Calculated properties

r²SCAN gives Zn3BeTe4 (P-43m, cubic) a crystallographic density Dx of 5.50 g cm⁻³, a decomposition energy ΔEd (compound minus competing phases) of 12 meV atom⁻¹ and a cohesive energy per atom of 2.69 eV per atom.
r²SCAN predicts that La2MnPdO6 (P2_1/c, monoclinic) has a crystallographic density Dx of 7.09 g cm⁻³, a decomposition energy ΔEd (compound minus competing phases) of 51 meV atom⁻¹ and a cohesive energy per atom of 5.82 eV per atom.